MgGaON (Pca2_1), temperature: 300 K by r2SCAN -> phonon frequency below which 50% of the heat is carried for a grain size of 100 nm 141 cm⁻¹, phonon frequency below which 90% of the heat is carried for a grain size of 100 nm 277 cm⁻¹
CoPtRuO6 (P-31c), temperature: 600 K by r2SCAN+U -> phonon frequency below which 50% of the heat is carried for a grain size of 100 nm 84 cm⁻¹, phonon frequency below which 90% of the heat is carried for a grain size of 100 nm 206 cm⁻¹
Bi4Ti3O12 (Pc), temperature: 300 K by r2SCAN -> phonon frequency below which 50% of the heat is carried for a grain size of 100 nm 59 cm⁻¹, phonon frequency below which 90% of the heat is carried for a grain size of 100 nm 446 cm⁻¹
CaF2 (Fm-3m), temperature: 300 K by r2SCAN -> phonon frequency below which 50% of the heat is carried for a grain size of 100 nm 161 cm⁻¹, phonon frequency below which 90% of the heat is carried for a grain size of 100 nm 281 cm⁻¹